Simulation summary

| formula | space group | system | theory | remark | result |
|---|---|---|---|---|---|
| Pd9ZrCa2 | P4/mmm, no. 123 | - | DFT (PBEsol) | - | density of states N(E) averaged over approximately EF ± 0.4 eV 0.689 states/eV per atom |
| GaAl4B7P12 | P3m1, no. 156 | middle pair | hybrid DFT (HSE06) | - | calculated largest Eg near the Fermi energy 0.865 eV; calculated energy gap between occupied and unoccupied states 0.865 eV |
| Nb2GaB | P63/mmc | - | DFT (r2SCAN) | - | lattice parameter along the a axis 3.206 Å; length of lattice vector c 13.59 Å; crystal density 7.311 g/cm3; mean NN distance 2.386 Å; average bond length from B to its 6 closest atoms 2.238 Å |
| (100) IrSr2O3 surface | Immm, no. 71 | 7.3 Å film | HSEsol | - | workfunction 2.20 eV |
| Zr8N3O2 | C2/m, no. 12 | - | HSE12s | - | density of states N(E) averaged over approximately EF ± 0.4 eV 0.387 states/eV per atom |
| B8 AlAs | - | Bi substituting for Al, 1 in 18 | DFT (r2SCAN) | - | lattice parameter along the a axis 3.782 Å; length of lattice vector c 6.022 Å; average nearest-neighbor distance at the 6-coordinate dopant site 2.810 Å; volume change per atom 3.123 % |
| (001) NiPdCo3 surface | Cmcm, no. 63 | 4.0 Å film | DFT (r2SCAN) | - | density of states N(E) averaged over approximately EF ± 0.2 eV 0.715 states/eV per atom; spin polarisation near the Fermi level -60.53 %; maximum local spin moment 2.129 μ_B |
| Mn2La3Sb3O14 | R-3m, no. 166 | In_Mn defect (8-fold site), 1 in 4 | DFT (PBEsol) | doubtful: the moment doesn't fit the electron count, so bands are partly filled on this k-mesh | net spin magnetization integrated over the cell 14.29 μ_B; maximum local spin moment 4.221 μ_B |
| HfZr12Zn3 | P4/mmm | neutral Zr vacancy (site 2 of 5), 32-atom cell, from the pure elements | DFT (PBEsol) | - | defect formation energy 1.74 eV |
| Ni6Zn2Ge | - | (10-10) film, about 12 Å thick (on the ordered crystal's own axes), with Au for the outermost Ni | DFT (PBEsol) | - | density of states N(E) averaged over approximately EF ± 0.2 eV 0.675 states/eV per atom |
| (010) V3Se4 surface | C2/m, no. 12 | 5.0 Å film | DFT (r2SCAN) | not the ground state; doubtful: this method may have relaxed the cell to another structure than the given one | γ_surf 0.80 J/m^2 |
| AgGdMg | P-62m, no. 189 | - | DFT (r2SCAN) | not the ground state; doubtful: it relaxed to a cell whose proportions differ from the given one's by over 8% | average volume per atom 23.9 Å^3/atom |